DFT results

| Crystal | Case | Method | Remark | TS energy relative to separated reactants [eV] |
|---|---|---|---|---|
| bare W(110) | reaction Ru(C6H6)(chd) → C12H13Ru* + H* (by C-H scission; Ru(C6H6)(chd) = (benzene)(1,3-cyclohexadiene)ruthenium), 1.13 nm² cell | optB88-vdW//r²SCAN+rVV10 | r2SCAN+rVV10 missed its lab check on barriers | -2.96 |